Pb3Ta2Nb2O13 (space group Pmma), K on Pb's site by DFT-r2SCAN => width of the defect's emission band at half its height, at 300 K 0.66 eV, defect's Huang-Rhys factor 19.3